GGA-PBE run on rutile WO2 (100) surface (P42/mnm, no. 136), film thickness 12.5 Å finished: work function φ = 5.91 eV; vs lab value: WO2 (P21/c): work function = 4.95 eV
MACE-MPA-0 (machine-learned potential) run on CdMgZn2O4 (Pm) finished: V/N = 13.4 Å³/atom
GGA-PBE run on Pt3Ti3Ge2Si (P3m1, no. 156) finished: calculated electronic band gap = 0.86 eV
HSE06 hybrid DFT run on CdCl2-type MgCl2, two-dimensional structure, 3-layer slab finished: IP = 9.07 eV
DFT-LDA run on Al4PAsSb2 (R3m, no. 160), Si_P, 1 out of 4 finished: substitution energy = 1.75 eV
GGA-PBE run on ZnAs (Pbca), (001) surface, 11.5 Å film finished: surface energy σ = 0.40 J m⁻²
GGA-PBEsol run on MgZnO2 (P4/mmm), Cu substituting for Zn, under -1.5% of biaxial strain in the (001) plane, 1 in 8 finished: total spin magnetic moment of the cell = 1 μ_B, largest single-site spin moment (m_max) = 0.552 μ_B
GGA-PBEsol run on NbTa2C3 (R32, no. 155) finished: V/N = 11.3 Å³/atom